Crystal  Space group  Functional  Result
MgCuAuIn  F-43m  r²SCAN  bulk modulus B0 98 GPa
Na2NpCl5  Cmcm  r2SCAN+U  mean Bader charge on sodium atoms 0.89 e; mean Bader charge on neptunium atoms 2.12 e; mean Bader charge on chlorine atoms -0.78 e
La2InN3  C2/c  r²SCAN  average QTAIM atomic volume of La 20.2 Å3; average QTAIM atomic volume of In 15.2 Å3; average QTAIM atomic volume of N 16.2 Å3
Pd12Cu3In  P4/mmm  r²SCAN  real relative permittivity (n² − k²) at 633 nm -12; ε″(633 nm) 18
Pb2TiO4  Pnma  r²SCAN  electric field gradient (EFG) Vzz at titanium nuclei -5.16 ×10²¹ V/m²; (Vxx − Vyy)/Vzz at the Ti site 0.29; magnitude of CQ(Ti) 30.8 MHz; position of the highest-frequency peak in the titanium NQR spectrum 6.54 MHz
Tl3HSe2O8  C2/m  r²SCAN  energy above the hull (EAH) 9 meV per atom; crystal binding energy relative to isolated atoms 3.48 eV atom⁻¹; calculated density 6.35 g/cm³; formation enthalpy with spin-orbit coupling -0.837 eV atom⁻¹
C16H13BrO2  P21  r2SCAN+rVV10  electron effective mass 4.50 m_e
Nb2Zn3Ga  R-3m  r²SCAN  average volume per atom 14.9 Å3/atom